First-principles data

TASK run on La3MnGaS7 (P63) (remark: not the ground state) finished: magnetization M = 0.42 μ_B/atom
rVV10 run on PbSnSSe (Pm, No. 6), 2D sheet, 2-layer slab (remark: doubtful) finished: EA = 4.84 eV
hybrid DFT (HSE06) run on fergusonite lutetium orthotantalate (C2/c, No. 15), hydrogen dopant on an oxygen site (H_O) (3-fold site), x_H = 12.5% finished: calculated widest band gap in the vicinity of the Fermi level = 3.563 eV, calculated energy of the lowest unoccupied state relative to the highest occupied state = 1.773 eV, M_tot per cell = 1 μ_B, highest spin magnetic moment among all atomic sites = 0.658 μ_B
hybrid DFT (HSE06) run on Pt3Ge2 (Cmcm), Re substituting for Pt (10-fold site), 8.33% Re finished: density of states within about 0.4 eV of the Fermi energy = 0.304 states/eV per atom